We ran hybrid DFT (HSE06) on the Si interstitial in B4C (boron carbide) (Cm) (remark: the guest may have taken a host atom's site) and found that its minimum Si–B interatomic distance in charge state 0 is 1.86 Å and its minimum Si–B interatomic distance in charge state -2 is 1.84 Å.